Calculated properties

- hexagonal Be (0001)/orthorhombic SrZrO₃ (101) interface, coincidence cell 2: r²SCAN+rVV10 (remark: this method failed a lab check: work of separation) work of separation 1.34 J/m^2
- hexagonal WSe₂ (0001)/monoclinic CaGa₄O₇ (20-1) interface: r²SCAN+rVV10 work of separation 0.0523 J/m^2, shortest nearest-neighbour distance across the interface 2.65 angstrom, interface dipole -1.29 eV
- NiS bilayer: r²SCAN+rVV10 (remark: this method failed a lab check: work of separation) work of separation 0.448 J/m^2
- P21/c NdCuS2(001) on I-42d CuGaS2(101): r²SCAN+rVV10 work of separation 0.942 J/m^2, shortest nearest-neighbour distance across the interface 2.27 angstrom, interface dipole -0.833 eV
- hexagonal Ti₂GaC (0001)/fcc Cu (111) interface: r²SCAN+rVV10 work of separation 4.25 J/m^2, shortest nearest-neighbour distance across the interface 2.44 angstrom, Φ(Ti₂GaC) − Φ(Cu) -0.101 eV
- hexagonal Zr₅Si₃ (10-10)/hexagonal GaN (11-20) interface: r²SCAN+rVV10 (remark: this method failed a lab check: work of separation) work of separation 3.05 J/m^2
- body-centered cubic Nb (100)/orthorhombic AlInN₂ (010) [wurtzite (10-10)] interface: r²SCAN+rVV10 (remark: this method failed a lab check: work of separation) work of separation 3.23 J/m^2
- Fd-3m LaRh2(110) on C2/m NbAs2(001): r²SCAN+rVV10 work of separation 3.47 J/m^2, shortest nearest-neighbour distance across the interface 2.34 angstrom, Φ(LaRh₂) − Φ(NbAs₂) -1.13 eV
- hexagonal close-packed Lu (0001)/fcc Cu (100) interface: r²SCAN+rVV10 work of separation 3.37 J/m^2, shortest nearest-neighbour distance across the interface 2.56 angstrom, Φ(Lu) − Φ(Cu) -1.01 eV
- tetragonal LaCuOS (001)/cubic SrTiO₃ (100) interface, coincidence cell 2: r²SCAN+rVV10 work of separation 1.68 J/m^2, shortest nearest-neighbour distance across the interface 1.92 angstrom, interface dipole -0.414 eV
- C-type Lu₂O₃ (100)/cubic MgTe₂ (100) interface: r²SCAN+rVV10 work of separation 1.20 J/m^2, shortest nearest-neighbour distance across the interface 1.86 angstrom, interface dipole 0.190 eV
- rhombohedral Pt₃Te₄ (0001)/monoclinic Ta₂O₅ (110) interface: r²SCAN+rVV10 (remark: this method failed a lab check: work of separation) work of separation 0.508 J/m^2
- P4/mbm Nb3Si2(110) on Im-3m Fe(110): r²SCAN+rVV10 work of separation 4.55 J/m^2, shortest nearest-neighbour distance across the interface 2.17 angstrom, Φ(Nb₃Si₂) − Φ(Fe) -0.455 eV
- I4/mmm TiAl3(112) on C2/c YNbO4(010), fit 2: r²SCAN+rVV10 (remark: this method failed a lab check: work of separation) work of separation 1.26 J/m^2
- zircon-type YVO₄ (100)/chalcopyrite AgAlTe₂ (101) interface: r²SCAN+rVV10 work of separation 0.437 J/m^2, shortest nearest-neighbour distance across the interface 1.81 angstrom, interface dipole -0.470 eV
- cubic CoSi (100)/tetragonal InGaAs₂ (100) [zincblende (110)] interface: r²SCAN+rVV10 (remark: this method failed a lab check: work of separation) work of separation 1.44 J/m^2